trigonal Hg2CaBaAs2 (P-3m1, no. 164) by PET-OMAD-S (machine-learned potential) => wavenumber of the lowest-lying optical phonon at the Brillouin zone centre (negative if imaginary) 41.62 cm⁻¹
cubic InCoMn2 (F-43m, no. 216), +3.6% isotropic strain within the (001) plane by PET-OMat-S (machine-learned potential) => energy difference ΔE with respect to the unstrained lattice 9.284 meV per atom, ⟨σ∥⟩ (tension positive) 4.400 GPa
trigonal Pd2MgCaSi2 (P-3m1, no. 164) by PBEsol+SOC => N(E) within ~0.2 eV of EF 0.418 states/eV per atom
rhombohedral Sn3Ge2SiN8 (R3m, no. 160), +0.5% [1-100] uniaxial strain by GLLB-SC => calculated minimum vertical band gap 1.819 eV
CsCoC4O4 (I-4), -1% biaxial strain in the (001) plane by DD-r2SCANH => calculated minimum vertical band gap 6.872 eV
trigonal Rh2MgCaSi2 (P-3m1, no. 164) by PET-OMat-S (machine-learned potential) (remark: without LO-TO splitting) => highest optical phonon frequency at Γ 356 cm⁻¹
Ru5Pt4Mn (P4/mmm) by DFT-PBEsol (remark: not the ground state; doubtful) => N(E) within ~0.2 eV of EF 1.307 states/eV per atom, isotropic shear modulus μ (Hill approximation) 170.0 GPa, Young's modulus (Voigt–Reuss–Hill average) 432.9 GPa, C11 560.8 GPa, C12 168.3 GPa, C13 235.2 GPa
Ta4Ga3Al (Pmm2) by MACE-MPA-0 (machine-learned potential) => V/N 16.3 Å³/atom
tetragonal ordered In0.8Al0.2P (I-4m2, no. 119) by HLE16 => orientationally averaged effective hole mass (harmonic average) 0.280 m0
rhombohedral Ti3Y5N8 (R-3m, no. 166), +0.8% [1-100] uniaxial strain by HISS => N(E) within ~0.4 eV of EF 0.215 states/eV per atom, energy difference ΔE with respect to the unstrained lattice 0.917 meV per atom, uniaxial stress (+ tensile, − compressive) 2.989 GPa
tetragonal ordered Sr0.8Ba0.2S (I4/mmm, no. 139) by WC => wavenumber of the lowest-lying optical phonon at the Brillouin zone centre (negative if imaginary) 46.33 cm⁻¹
orthorhombic IrPO2F6 (Cmmm, no. 65) by HSE06+D3 => largest local magnetic moment (spin contribution) 1.351 μ_B
tetragonal GaAu5P (P4/mmm, no. 123) by AM05 => N(E) within ~0.2 eV of EF 0.324 states/eV per atom
fluorite-type purple plague by TM => N(E) within ~0.2 eV of EF 0.304 states/eV per atom, average vF 10.90 10⁵ m/s
C3I3As3 (R-3c), at 3 GPa by rVV10 => V/N 26.2 Å³/atom
rhombohedral BiHfMg2O6 (R3, no. 146), -1.2% isotropic strain within the (0001) plane by DFT-PBEsol => calculated band gap Eg 0.00 eV